DFT results

crystal & symmetry & system & experimental value & method & remark & result \\
\hline
gallium antimonide (GaSb) & P3m1 & $\mathrm{Mg_{Ga}}$, 1-in-18 replacement & - & r2SCAN meta-GGA & doubtful & ΔE$_{sub}$ 0.07 eV \\
IGZO (InGaZnO$_{4}$) & Cm & - & InGaZnO4 (amorphous): density = 5.9 g/cm³ (film, X-ray reflectivity) & DFT (PBEsol) & - & unit-cell parameter a 5.746 Å; unit cell dimension b 3.318 Å; c-axis length 8.810 Å; crystal density 6.359 g/cm3; mean nearest-neighbour (NN) spacing 1.985 Å; mean bond length at the In site for 6-fold coordination 2.193 Å \\
Ga$_{2}$Al$_{3}$ intermetallic & Immm & $\mathrm{H_{i}}^{×}$, 35-atom host supercell, Al-rich regime & - & DFT-LDA & - & E$_{f}$ 0.31 eV \\
CoCu$_{3}$Sn$_{4}$ intermetallic & P$\bar{3}$m1 & (10$\bar{1}$0) slab, t$_{film}$ = 3.5 Å & - & DFT (PBEsol) & - & mean nearest-neighbour (NN) spacing 2.511 Å; film thickness t from the outermost nuclear positions 2.359 Å; shortest interatomic contact 2.477 Å \\
B1 vanadium carbide & - & $\mathrm{H_{i}}^{×}$, 32-atom simulation cell & - & rev-vdW-DF2 & - & average DOS within approximately ±0.4 eV of the Fermi level 0.509 states/eV per atom \\
vanadium niobium sulfide VNbS$_{4}$ & P$\bar{6}$m2 & $\mathrm{Va_{S}}^{×}$ (next to 3 V), 24-atom simulation cell & - & DFT-LDA & - & average DOS within approximately ±0.4 eV of the Fermi level 0.607 states/eV per atom; net spin magnetization integrated over the cell 0.001 μB; largest atomic spin magnetic moment 0.000 μB \\
In$_{4}$NPAs$_{2}$ & R3m & (11$\bar{2}$0) slab, t$_{film}$ = 8.1 Å & - & DFT (PBEsol) & - & mean nearest-neighbour (NN) spacing 2.407 Å; film thickness t from the outermost nuclear positions 7.138 Å; shortest interatomic contact 2.082 Å \\
wurtzite MgTe & P63mc & (10-10) surface, 4.0 Å film & - & r2SCAN meta-GGA & - & mean nearest-neighbour (NN) spacing 2.715 Å; film thickness t from the outermost nuclear positions 1.907 Å; shortest interatomic contact 2.715 Å \\
Nb$_{4}$V$_{2}$C$_{3}$N$_{3}$ & C2/m & - & - & PET-OMat-S (machine-learned potential) & - & average volume per atom 10.6 A^3/atom \\
Cd3HgTe4 & R3m & - & Cd0.75Hg0.25Te (alloy, F-43m): optical gap = 1.15 eV (film, electrodeposited as x = 0.72, annealed at 300 C with Hg loss, optical absorption) & r2SCAN+rVV10 & - & calculated largest spacing between adjacent energy levels near the Fermi level 0.528 eV; calculated E$_{gap}$ (HOMO-LUMO) 0.528 eV \\
BaCaTiNbO$_{6}$ & P4mm & - & - & DFT (PBE) & - & crystal density 5.277 g/cm3; mean nearest-neighbour (NN) spacing 2.139 Å; unit-cell parameter a 4.025 Å; c-axis length 8.047 Å; mean bond length at the Ba site for 12-fold coordination 2.889 Å; mean bond length at the Ca site for 12-fold coordination 2.814 Å \\
CoCu intermetallic & P$\bar{6}$m2 & (11$\bar{2}$0) slab, t$_{film}$ = 6.1 Å & - & DFT (PBE) & - & vacuum work function 4.20 eV \\
hafnium zirconium tantalum sulfide HfZr$_{2}$TaS$_{8}$ & - & $\mathrm{v_{S}}^{×}$ (site 2 of 4) in a sheet, 24-atom simulation cell & - & r2SCAN meta-GGA & doubtful & average DOS within approximately ±0.4 eV of the Fermi level 0.389 states/eV per atom \\
MnFePt6 & Fm-3m & - & - & DFT (PBEsol) & not the ground state & average volume per atom 14.4 A^3/atom \\
calcium zinc arsenide CaZn$_{2}$As$_{2}$ & P$\bar{3}$m1 & $\mathrm{Sb_{Zn}}$, 1-in-12 replacement & - & DFT (PBE) & - & ΔE$_{sub}$ 2.53 eV \\
tantalum niobium nitride TaNbN$_{2}$ & Imm2 & (1 0 0) slab, t$_{film}$ = 5.9 Å & - & DFT (PBE) & - & vacuum work function 4.20 eV \\
rutile titanium dioxide & - & - & band gap = 3.05 eV (rutile, 298 K) & r2SCAN meta-GGA & - & calculated largest spacing between adjacent energy levels near the Fermi level 2.187 eV; calculated E$_{gap}$ (HOMO-LUMO) 2.187 eV \\
Sn$_{3}$S$_{2}$Se$_{4}$ & R3 & ultrathin sheet, number of layers: 2 & - & DFT (PBE) & doubtful & IP 6.23 eV \\
Ir$_{2}$Pd intermetallic & I4/mmm & $\mathrm{v_{Ir}}^{×}$, 27-atom host supercell, Pd-rich regime & - & DFT (PBE) & - & E$_{f}$ 1.49 eV \\
AlGa$_6$InN$_8$ & Cm, #8 & - & - & HSE06 hybrid DFT & - & calculated energy band gap 2.85 eV \\
LaSH & P4/nmm & (1 0 0) slab, t$_{film}$ = 16.3 Å & - & PET-OMat-S (machine-learned potential) & - & surface energy σ 0.94 J m⁻² \\
WPtPd intermetallic & Imm2 & $\mathrm{Pd_{W}}^{×}$, -1.2% biaxial strain in the (001) plane of the ordered structure, 27-atom supercell & - & DFT (PBEsol) & - & average DOS within approximately ±0.4 eV of the Fermi level 0.619 states/eV per atom \\
Pd2Au & Cmcm & (001) surface, 9.9 Å film & - & DFT (PBEsol) & - & vacuum work function 5.37 eV \\
tungsten titanium carbide WTiC$_{2}$ & R$\bar{3}$m & (11$\bar{2}$0) slab, t$_{film}$ = 9.1 Å & - & DFT (PBE) & - & average DOS within approximately ±0.2 eV of the Fermi level 0.362 states/eV per atom \\
WGeSi & Amm2 & $\mathrm{Bi_{Ge}}$ (next to 5 Ge and 5 W), 1-in-8 replacement & - & r2SCAN meta-GGA & - & average DOS within approximately ±0.4 eV of the Fermi level 0.200 states/eV per atom \\
TiSe$_{2}$O$_{6}$ & P2$_{1}$/c & $\mathrm{Ta_{Ti}}$, 1-in-4 replacement & - & DFT (PBEsol) & doubtful & net spin magnetization integrated over the cell 0.268 μB; largest atomic spin magnetic moment 0.168 μB \\
gallium aluminum phosphide GaAlP$_{2}$ & P$\bar{4}$m2 & (1 0 0) slab, t$_{film}$ = 13.4 Å & - & HSE06@PBE & - & E$_{vac}$ − E$_{CBM}$ 4.32 eV \\
tantalum niobium nitride TaNbN & P3m1 & (11$\bar{2}$0) slab, t$_{film}$ = 6.2 Å & - & PW91 & - & vacuum work function 3.10 eV \\
NiCuAl$_{3}$ intermetallic & P3m1 & - & - & SevenNet-l3i5 (machine-learned potential) & - & average volume per atom 14.3 A^3/atom \\
Mg2Ti3O8 & C2/m & (100) surface, 9.7 Å film & - & DFT (PBEsol) & - & calculated E$_{g}$^dir 3.064 eV \\
barium cadmium antimonide BaCd$_{2}$Sb$_{2}$ & P$\bar{3}$m1 & - & - & DFT-LDA & - & calculated energy band gap 0.00 eV \\
Au$_{3}$Cu$_{3}$Sn$_{2}$ intermetallic & Amm2 & $\mathrm{Ag_{Au}}$ (site 2 of 2), 8.33% Ag substitution & - & PBE+D3(BJ) & - & average DOS within approximately ±0.4 eV of the Fermi level 0.274 states/eV per atom \\